Compound & Case & Method & Bader charge of Mo (ground state) [e] & Bader charge of Mo (with the core hole, counting its charge) [e] \\
\hline
bare Mo(110) & surface Mo atom (bonded to 10 Mo, and to 2 O of the adsorbate; 0.1 Å above the adsorbate-free surface's top heavy atom) beside intact adsorbed hexafluoroacetylacetone (enol), coverage 0.89 per nm² & r2SCAN on r2SCAN+rVV10 geometries & 0.37 & -0.05 \\